TaC [Fm$\bar{3}$m], Bi-for-Ta substitution by PBEsol on r²SCAN geometries (remark: not checked against measurements) => defect formation energy of dissolved Bi, chemical potentials fixed by bulk Bi and bulk Ta 7.80 eV
IrO2 [P42/mnm], Os on O's site by PBEsol on r²SCAN geometries (remark: not checked against measurements) => defect formation energy of dissolved Os, chemical potentials set by bulk Os and O$_{2}$ 7.48 eV
Mo$_{2}$C [Pbcn], Ge-for-Mo substitution, rich limits set by the pure elements or spontaneous vacancies, ignoring other compounds by optB86b-vdW on r²SCAN geometries (remark: not checked against measurements) => solution energy of Ge under Mo-rich conditions, relative to bulk Ge 2.81 eV, solution energy of Ge under C-rich conditions, relative to bulk Ge 2.53 eV
TiSi$_{2}$ [Cmcm], interstitial Fe by optB86b-vdW on r²SCAN geometries (remark: not checked against measurements) => Fe defect formation energy (reference: elemental bulk Fe) -0.03 eV
AlRh [Pm$\bar{3}$m], Y-for-Al substitution, rich limits set by the pure elements or spontaneous vacancies, ignoring other compounds by DFT (r2SCAN) (remark: not checked against measurements) => solution energy of Y under Rh-rich conditions, relative to bulk Y -0.45 eV, solution energy of Y under Al-rich conditions, relative to bulk Y 1.33 eV
TiRu [Pm$\bar{3}$m], Os-for-Ti substitution by RPBE on r²SCAN geometries (remark: not checked against measurements; may not be converged with the cell's size) => defect formation energy of dissolved Os, chemical potentials fixed by bulk Os and bulk Ti 2.82 eV
Ti2N [P42/mnm], interstitial V by optB86b-vdW on r²SCAN geometries (remark: not checked against measurements) => V defect formation energy (reference: elemental bulk V) 4.37 eV
amorphous Al2SiO5, one Ne atom, at one cell's lowest site, centred 2.95 Å from the nearest atom of the undisturbed glass, closest contact Ne to O 2.98 Å by rev-vdW-DF2 on r²SCAN+rVV10 geometries (remark: not checked against measurements; a learned potential made the glass; bonds of the glass change) => solution energy (relative to the free gas, negative if bound) -0.10 eV
an extra Mo atom in amorphous MgAl2O4, charge +3, Fermi level at mid-gap, mean over cells' lowest sites by HSE06 on r²SCAN geometries (remark: not checked against measurements; a learned potential made the glass) => incorporation energy relative to an isolated Mo atom -3.28 eV
ScAl [Pm-3m], Cd on Sc's site by RPBE on r²SCAN geometries (remark: not checked against measurements) => defect formation energy of dissolved Cd, chemical potentials fixed by bulk Cd and bulk Sc 1.18 eV
Pd2Si [P-62m], Ge on Si's site, the lowest of the inequivalent sites, rich limits set by the pure elements or spontaneous vacancies, ignoring other compounds by PBEsol on r²SCAN geometries (remark: not checked against measurements) => solution energy of Ge under Pd-rich conditions, relative to bulk Ge -1.84 eV, solution energy of Ge under Si-rich conditions, relative to bulk Ge 0.46 eV
HfB$_{2}$ [P6/mmm], K-for-Hf substitution by RPBE on r²SCAN geometries (remark: not checked against measurements; may not be converged with the cell's size) => defect formation energy of dissolved K, chemical potentials fixed by bulk K and bulk Hf 7.25 eV
NbB$_{2}$ [P6/mmm], Cl at a vacancy trap on the Nb sublattice, Cl next to 10 B and 2 Nb, including the vacancy's formation, Cl taken from HCl with release of H2, removed Nb referred to the pure element by PBEsol on rescaled r²SCAN geometries (remark: not checked against measurements; the real crystal is probably full of vacancies, unlike this ideal one) => solution energy E$_{sol}$ excluding zero-point energy 8.33 eV, energy of solution corrected for zero-point vibrations using r2SCAN frequencies 8.33 eV
added Co atom in a-In$_{2}$O$_{3}$, charge +3, Fermi level at mid-gap, mean over cells' lowest sites by PBEsol on r²SCAN geometries (remark: not checked against measurements; a learned potential made the glass; an electronic state is unsure) => formation energy in the Co-rich limit (bulk Co reference) -2.49 eV, incorporation energy relative to an isolated Co atom -8.31 eV
Y$_{2}$Si$_{2}$O$_{7}$ with an amorphous structure, one Ne atom, at one cell's lowest site, centred 2.5 Å from the nearest atom of the undisturbed glass, closest contact Ne to O 2.59 Å by PBE0-D3(BJ) on r²SCAN+rVV10 geometries (remark: not checked against measurements; a learned potential made the glass) => solution energy (relative to the free gas, negative if bound) 0.14 eV
TiSi [Pnma], Pt on Ti's site by optB86b-vdW on r²SCAN geometries (remark: not checked against measurements) => defect formation energy of dissolved Pt, chemical potentials fixed by bulk Pt and bulk Ti 1.90 eV